Computed values

| compound | system | functional | remark | O 1s binding energy shift in the initial-state approximation, relative to the O mean in the pristine film [eV] | O 1s binding energy shift without final-state effects, relative to the same atom in the absence of the defect [eV] |
|---|---|---|---|---|---|
| low-density a-InGaZnO<sub>4</sub> (ρ = 4.75 g/cm³) | O atom (bonded to 2 Ga and 1 Zn; 3.58 Å from the defect) at an O vacancy holding two H (charge 0; as two H on metals; the missing O was bonded to 2 In, 1 Ga and 1 Zn; nearest metals In at 2.0 Å, Ga at 2.3 Å, In at 2.5 Å, Zn at 2.5 Å and Zn at 3.4 Å) | r2SCAN meta-GGA | not checked against measurements; a learned potential made the glass; with the core hole its sign may differ | 0.07 | 0.10 |